First-principles data

When GeSi4C5 [R3m] is calculated with PBE, the density is 3.758 g/cm³, the mean distance to the nearest neighbour is 1.902 Å, the lattice constant a is 3.126 Å, the lattice constant c is 38.37 Å and the mean distance from the Ge site to its 4 nearest neighbours is 1.957 Å.